First-principles data

crystal & symmetry & system & theory & remark & result \\
\hline
cubic RuSi & Pm-3m, cubic & rhodium at the ruthenium position, Δμ_i ≤ 0 and vacancy E_f ≥ 0 as the only bounds on the rich limits, no limits from other compounds & r2SCAN meta-GGA & not checked against measurements & solution energy (Ru-rich, Rh from bulk Rh) -0.73 eV; solution energy (Si-rich, Rh from bulk Rh) -1.00 eV \\
amorphous Si44O66 (SiOₓ, x = 1.5) & - & one Ar atom, lowest-energy site in one cell, centered 3.01 Å from the nearest atom of the pristine glass, shortest contact Ar–O 3.06 Å & r2SCAN+rVV10 & not checked against measurements; the glass is a bond-switching model & solution energy (from the free gas, negative if bound) -0.26 eV; zero-point correction to the solution energy 0.01 eV \\
Ta5N6 & P63/mcm & interstitial Ti & optB86b-vdW on r2SCAN geometries & not checked against measurements & solution energy (against bulk Ti) -0.63 eV \\
an extra Rh atom in organosilicate glass (SiCOH) with one methyl group to three Si & - & charge +1, Fermi level at mid-gap, mean over cells' lowest sites & r2SCAN meta-GGA & not checked against measurements; the glass is a bond-switching model & solution energy (against bulk Rh) 3.80 eV; solution energy (against a free Rh atom) -1.61 eV \\